crystal & case & theory & remark & result \\
\hline
amorphous HfO$_2$ with 6.7 OH per 100 Å² of surface & reaction O-H* + Hf(NMe2)4 → O-Hf(NMe2)3* + HNMe2 (Hf(NMe2)4 = tetrakis(dimethylamido)hafnium) at a full inhibitor layer of methoxytrimethylsilane (bound by SiMe3(OMe) + H* → SiC3H9* + CH4O; 2.5 per nm²), less one molecule per cell,, 1.19 nm² cell & r2SCAN+rVV10 & not checked against measurements; from a constrained structure, not a true saddle; one patch of a glass that a learned potential made & ΔE‡ relative to the separated reactants -1.20 eV; inhibitor-induced shift in transition-state energy (inhibited minus uninhibited surface, each at its best site) 0.85 eV \\
bare Co(0001) & reaction CoCp2 → C10H9Co* + H* (by C-H scission; CoCp2 = bis(cyclopentadienyl)cobalt) at a full inhibitor layer of (dimethylamino)trimethylsilane (bound by SiMe3(NMe2) → SiC5H14N* + ½ H2; 2.0 per nm²), 1.47 nm² cell & rev-vdW-DF2//r2SCAN+rVV10 & not checked against measurements; the inhibitors move aside, over an unknown barrier & ΔE‡ relative to the separated reactants -0.26 eV; inhibitor-induced shift in transition-state energy (inhibited minus uninhibited surface, each at its best site) 0.79 eV \\
amorphous Al2O3 with 7.2 OH per nm² & reaction [C4H12NSi]* + Mo(MeCp)(CO)2(NO) → [C4H12NSi]Mo(MeCp)(CO)(NO)* + CO (Mo(MeCp)(CO)2(NO) = dicarbonyl(methylcyclopentadienyl)(nitrosyl)molybdenum) at a full inhibitor layer of bis(dimethylamino)dimethylsilane (bound by SiMe2(NMe2)2 + H* → SiC4H12N* + C2H7N; 1.8 per nm²), 1.11 nm² cell & ωB97M-V//r2SCAN+rVV10 & not checked against measurements; an unconfirmed saddle; one patch of a glass that a learned potential made; the slab has a lower form & ΔE‡ relative to the separated reactants 1.18 eV; barrier height measured from the adsorbed state 1.89 eV \\
bare W(110) & reaction Hf(NEtMe)4 → C12H31HfN4* + H* (by C-H scission; Hf(NEtMe)4 = tetrakis(ethylmethylamido)hafnium) at a full inhibitor layer of butanal (bound by butanal → C4H7O* + ½ H2; 4.0 per nm²), 1.48 nm² cell & rev-vdW-DF2//r2SCAN+rVV10 & not checked against measurements; an unconfirmed saddle & ΔE‡ relative to the separated reactants 1.53 eV; barrier height measured from the adsorbed state 2.11 eV; inhibitor-induced shift in transition-state energy (inhibited minus uninhibited surface, each at its best site) 4.35 eV \\
amorphous Si$_2$N$_2$O (1.7 NH$_2$/nm², 3.4 OH/nm², 3.4 NH/nm²) & reaction O-H* + Ru(tmm)(CO)3 → O-Ru(CO)3(tmm·H)* (Ru(tmm)(CO)3 = tricarbonyl(trimethylenemethane)ruthenium) at a full inhibitor layer of (dimethylamino)trimethylsilane (bound by SiMe3(NMe2) + H* → SiC3H9* + C2H7N; 2.5 per nm²), 1.18 nm² cell & rev-vdW-DF2//r2SCAN+rVV10 & not checked against measurements; from a constrained structure, not a true saddle; its edge-sharing tetrahedra may be unusually reactive; one patch of a glass that a learned potential made; the slab has a lower form & ΔE‡ relative to the separated reactants 3.59 eV; barrier height measured from the adsorbed state 3.94 eV; inhibitor-induced shift in transition-state energy (inhibited minus uninhibited surface, each at its best site) 3.18 eV \\
amorphous SiO$_2$ with 4.1 OH per 100 Å² of surface & reaction O-H* + Ti(NMe2)4 → O-Ti(NMe2)3* + HNMe2 (Ti(NMe2)4 = tetrakis(dimethylamido)titanium) at a full inhibitor layer of acetic acid (bound by AcOH + OH* → C2H3O2* + H2O; 3.4 per nm²), less one molecule per cell,, 1.45 nm² cell & rev-vdW-DF2//r2SCAN+rVV10 & not checked against measurements; from a constrained structure, not a true saddle; one patch of a glass that a learned potential made; the slab has a lower form & ΔE‡ relative to the separated reactants -0.73 eV; barrier height measured from the adsorbed state -0.02 eV; inhibitor-induced shift in transition-state energy (inhibited minus uninhibited surface, each at its best site) 0.47 eV \\
amorphous TiO2 with 4.1 OH per nm² & reaction O-H* + Ru(EtCp)2 → O-Ru(EtCp)* + EtCpH (Ru(EtCp)2 = bis(ethylcyclopentadienyl)ruthenium) at a full inhibitor layer of ethanol (bound by EtOH + OH* → C2H5O* + H2O; 4.1 per nm²), less one molecule per cell,, 1.46 nm² cell & r2SCAN+rVV10 & not checked against measurements; an unconfirmed saddle; one patch of a glass that a learned potential made & ΔE‡ relative to the separated reactants 1.48 eV; barrier height measured from the adsorbed state 2.27 eV; inhibitor-induced shift in transition-state energy (inhibited minus uninhibited surface, each at its best site) 1.08 eV \\
bare Ru(0001) & reaction [C4H10O3P]H* + RuCp2 → [C4H10O3P]Ru(C5H5)* + CpH (RuCp2 = bis(cyclopentadienyl)ruthenium) at a full inhibitor layer of butylphosphonic acid (bound by BuPO3H2 → PC4H10O3* + ½ H2; 5.7 per nm²), less one molecule per cell,, 1.57 nm² cell & rev-vdW-DF2//r2SCAN+rVV10 & not checked against measurements; from a constrained structure, not a true saddle; the reference layer relaxed to a lower form & ΔE‡ relative to the separated reactants 3.18 eV; barrier height measured from the adsorbed state 3.62 eV \\
NH$_2$/NH-terminated amorphous Si$_3$N$_4$ (4.3 NH$_2$/nm², 4.3 NH/nm²) & reaction N-H* + MoO2Cl2 → N-MoO2Cl* + HCl at a full inhibitor layer of HCOOH (bound by HCOOH + NH2* → CHO2* + NH3; 4.3 per nm²), 1.16 nm² cell & rev-vdW-DF2//r2SCAN+rVV10 & not checked against measurements; an unconfirmed saddle; its edge-sharing tetrahedra may be unusually reactive; one patch of a glass that a learned potential made; the slab has a lower form & ΔE‡ relative to the separated reactants 0.35 eV; barrier height measured from the adsorbed state 1.10 eV \\
hydroxylated monoclinic ZrO2(-111), with 4.5 bridging OH per nm² & reaction O-H* + SiH(NMe2)3 → O-SiH(NMe2)2* + HNMe2 (first ligand exchange), 1.33 nm² cell & rev-vdW-DF2//r2SCAN+rVV10 & r2SCAN+rVV10 missed its lab check on barriers & ΔE$_{TS}$ with reactants at infinite separation as reference -0.33 eV; reverse activation energy from the adsorbed products 0.65 eV; overall kinetic barrier for reaction and desorption (largest cumulative climb between any state and a later one) 0.57 eV \\
organosilicate glass (SiCOH) with 25% of its bridges as Si-CH$_2$-Si (Si$_{32}$C$_{16}$O$_{48}$H$_{32}$ model) & reaction Si-O + H2O → Si-OH + H-O of one molecule with one Si-O bond, lowest found in a search over such bonds & r2SCAN+rVV10 & barely checked against measurements; the glass is a bond-switching model; probably about 0.2 eV too low, to judge by coupled cluster on molecules & TS energy (relative to the isolated molecule and bare glass) 0.74 eV \\
porous organosilica glass (SiCOH) with Me/Si = 2/3 (simulation cell: Si$_{27}$C$_{18}$O$_{45}$H$_{54}$) & reaction Si-CH3 + HF → Si-F + CH4 of one molecule with one Si-CH3 bond, at one 1.84 Å bond picked for a low product, with the attacked Si bonded to 3 O and 1 C, and the leaving C to 3 H and 1 Si at angles of 109°, 111° and 113° to the bond & r2SCAN+rVV10 & barely checked against measurements; the glass is a bond-switching model; probably about 0.2 eV too low, to judge by coupled cluster on molecules & TS energy (relative to the isolated molecule and bare glass) 1.37 eV; ΔE‡ relative to the molecule's lowest minimum beside the bond 1.59 eV \\
bare TiN(100) & reaction [C2H3O2]* + TiCl4 → Cl* + [C2H3O2]TiCl3* at a full inhibitor layer of acetic acid (bound by AcOH → C2H3O2* + ½ H2; 5.6 per nm²), 1.78 nm² cell & optB88-vdW//r2SCAN+rVV10 & not checked against measurements; an unconfirmed saddle & ΔE‡ relative to the separated reactants -0.22 eV \\